First-principles data

When the vacancy-N pair (V(Mg)–N(O)) in magnesia (MgO) (charge +1, spin 1, about Cs symmetry, nucleus: Mg with 5 O at 1.94 to 2.16 Å and 1 N at 2.17 Å, 2.17 Å from the atom with the most spin) is calculated with PBEsol on HSE06 geometries, the quadrupole coupling eQVzz/h of ²⁵Mg is 3.34 MHz and the net spin on the atom (in its Voronoi cell) is 0.030 electrons.